Simulation summary

When VMnIrNi in Pmmm is calculated with optB86b-vdW (remark: doubtful), the net spin moment is 0.43 Bohr magnetons per atom.

When CoIrGe$_{2}$ in Pmc2$_{1}$ (lattice fixed to that of RuIrGe$_{2}$) is calculated with DFT (PBEsol), the net spin moment is 0.10 Bohr magnetons per atom.

When CoAlGe in P4/nmm (-1% isotropic strain within the (110) plane) is calculated with DFT (PBEsol), the net spin moment is 0.13 Bohr magnetons per atom.

When FePt$_{2}$Hg in P4/mmm is calculated with optB88-vdW, the net spin moment is 0.89 Bohr magnetons per atom.

We ran DFT (r2SCAN) on Co$_{2}$PtNiAl$_{2}$ in P4mm and found that its net spin moment is 0.26 Bohr magnetons per atom.

We ran BLYP+U on CuBi$_{2}$F$_{8}$ in C2/m and found that its net spin moment is 0.09 Bohr magnetons per atom.

We ran hybrid DFT (HSE06) on MgCrO$_{2}$ in P4/mmm (remark: not the ground state; doubtful: it relaxed to a cell whose proportions differ from the given one's by over 8%) and found that its net spin moment is 1.00 Bohr magnetons per atom.

When CdNiC$_{2}$O$_{6}$ in R$\bar{3}$ is calculated with hybrid DFT (HSE06), the net spin moment is 0.20 Bohr magnetons per atom.

When MnAu2 (I4/mmm) is measured, the saturation moment per atom is 1.16 μB (tetragonal, in a saturating field, field-induced ferromagnetic state, extrapolated to infinite field and 0 K, magnetization). When MnAu$_{2}$ in I4/mmm is calculated with LDA (VWN), the net spin moment is 1.33 Bohr magnetons per atom.

When FeRu$_{3}$Pt$_{8}$ in C2/m is calculated with DFT (PBEsol) (remark: not the ground state; doubtful), the net spin moment is 0.34 Bohr magnetons per atom.

When MgMn$_{5}$SSe$_{5}$ in Cm is calculated with hybrid DFT (HSE06) (remark: not the ground state), the net spin moment is 2.08 Bohr magnetons per atom.

We ran DFT (r2SCAN) on inverse Heusler Mn$_{2}$FeAl (lattice fixed to that of Mn$_{2}$FeGa) and found that its net spin moment is 1.86 Bohr magnetons per atom.